Calculated properties

Task: estimate the DFT-r2SCAN result for an Au dopant on a Pd site (next to 4 Ag and 8 Pd) in HfPd₆Ag (#123) (on 1 of 24 sublattice sites).
Answer: substitution energy -0.27 eV